Q: What does PBEsol give for a 2D form of HSi3?
A: The calculated smallest direct gap is 1.384 eV.

Measurements on GeO2 (P3221) find a band gap of 6.6 eV (hexagonal, quartz type).
Q: What does optB86b-vdW give for alpha-quartz GeO2 (space group P3221)?
A: The calculated smallest direct gap is 3.114 eV.

Q: What does HSEsol give for Si3Sn (11-20) (space group R3m, no. 160) (8.1 Å film, hydrogen-capped)?
A: The calculated smallest direct gap is 1.716 eV.

Task: estimate the PBE0 result for Ca2N3V (space group C2/c, no. 15).
Answer: calculated smallest direct gap 3.623 eV